Simulation summary

single Al_Rh defect on a site 2.2 Å under the stepped (211) surface of Rh by r2SCAN+rVV10 on rescaled rev-vdW-DF2 geometries (remark: the same calculation in rev-vdW-DF2 missed its lab check on pure metals; the slab may have a lower magnetic state) => reaction energy ΔE for host + Al(s) → Al-substituted host + Rh(s) -2.27 eV, segregation energy relative to the equivalent site 4.5 Å below the surface (negative if this site is favored) -0.53 eV
bare RuAl(110), surface Al atom (bonded to 6 Ru and 2 Al, and to O of the adsorbate; 0.1 Å above the adsorbate-free surface's top heavy atom) beside intact adsorbed HCOOH, coverage 1.00 per nm² by r2SCAN on r2SCAN+rVV10 geometries (remark: at best metastable, as a reacted form is lower) => ground-state q$_{Bader}$(Al) 1.93 e, QTAIM charge of Al in the presence of the core hole, including the hole's charge 0.73 e
(010) 180° DW in polar Pca21-phase ZrO$_{2}$, with the tetragonal pattern reversed and the polar layers in register, which is locally Pbca, at -2% biaxial strain across the polar axis by LDA on r2SCAN+rVV10 geometries (remark: not checked against measurements) => σ$_{DW}$ -56.5 mJ/m², energy barrier for rigid translation of the entire wall by one step, O crossing the cation plane 183.7 mJ/m²
SiOCH model surface of methylated a-SiO$_{2}$ (2.8 Si-CH$_{3}$/nm², 1.4 OH/nm²), butylsilane adsorbed, 1.45 nm² cell by r2SCAN+rVV10 (remark: one patch of a glass that a learned potential made; the slab may have a lower form) => d(C_ads–H_surf), shortest 2.47 Å, Bader charge of the adsorbate 0.02 e
gas-phase reaction Ga(SiMe3)Cl2 → GaCl2 + SiMe3 by ωB97M-V//PBE0-D3(BJ) (remark: not checked against measurements) => bond dissociation enthalpy at 298 K 308.0 kJ mol⁻¹, reaction free energy at 298 K and 1 bar 261 kJ mol⁻¹, reaction free energy at 500 K and 1 bar 227 kJ mol⁻¹, reaction free energy at 700 K and 1 bar 193 kJ mol⁻¹
bare Si(100), with buckled dimers (p(2×2)), C atom (bonded to 2 C and O) of intact adsorbed hexafluoroacetylacetone (enol), coverage 0.85 per nm² by PBEsol ΔSCF on r2SCAN+rVV10 geometries (remark: its lab check passed, but had no case like this; less sure, as electrons probably drifted into a level that the hole pulls down) => binding energy E$_{b}$ of the carbon 1s level with respect to the vacuum level of the surface without adsorbates (calibrated to one measured line) 291.63 eV
oxygen vacancy near the a-SiO$_{2}$/a-InGaZnO$_{4}$ interface, 3.2 Å into the amorphous SiO2 from interface 1, at a site bonded to 2 Si by hybrid DFT (HSE06) (remark: one site in one model; one charge is only metastable; includes a wider rearrangement of the stack; not converged with the cell's size; this method missed its lab check; includes rebonding) => configuration coordinate displacement ΔQ for the +2/+1 transition 26.5 amu^½ Å
the reaction Co(iPr-amd)* + H* → Co* + HiPr-amd* on Co(0001), HiPr-amd: N,N'-diisopropylacetamidine, iPr-amd: N,N'-diisopropylacetamidinate by RPBE//rev-vdW-DF2 (remark: the saddle is only one stage's, and another may be higher; DFT didn't follow the whole path) => transition-state energy relative to the separately adsorbed reactants 1.81 eV
amorphous HfO2 between TiN(001) electrodes with 5.2 more O per nm², N atom (bonded to 5 Ti at 2.06 to 2.15 Å; 3.1 Å from the defect's centre; in the electrode's outer plane) at F on O's site (1.9 Å into the amorphous HfO2 from the electrode's outer plane) in a stack by r2SCAN ΔSCF (remark: atoms' shifts narrowly missed their lab check; one small model of the interface; the stack has a lower, rebuilt form) => N 1s XPS peak position in binding energy (E$_{F}$ = 0, calibrated to one measured peak) 396.63 eV, N 1s binding energy shift with respect to the average peak position within the electrode without the defect -0.66 eV
Ga(C2H5)3 + AlCl3 → Ga(C2H5)2Cl + Al(C2H5)Cl2 (gas-phase ligand exchange) by ωB97X-D3(BJ) => entropy of reaction at 298 K and 1 bar 17.1 J/(mol K), ΔZPVE from reactants to products 1.9 kJ mol⁻¹
the reaction C2H5* → CH3CH* + H* on Ru(0001) by rev-vdW-DF2 (remark: not checked against measurements) => reaction energy with each species adsorbed separately -0.45 eV
reaction Mo(PhMe)2(g) + 10 CH3OH(g) → Mo(s) + 10 CO(g) + 14 CH4(g) by ωB97M-V with measured sublimation enthalpies (remark: this method missed its lab check) => enthalpy of reaction at 298 K -4.20 eV